Simulation summary

We ran r2SCAN meta-GGA on substitutional Ga complexed with substitutional Bi in germanium (Ge) (at the experimental lattice parameters, charge state 0) and found that its avg. Bader charge (3 Ge sites, 3.0 Å from defect center) is -0.10 e, its avg. Bader charge (3 Ge sites, 3.4 Å from defect center) is -0.02 e, its avg. Bader charge (5 Ge sites, 4.1 Å from defect center) is 0.00 e and its avg. Bader charge (3 Ge sites, 4.9 Å from defect center) is 0.00 e.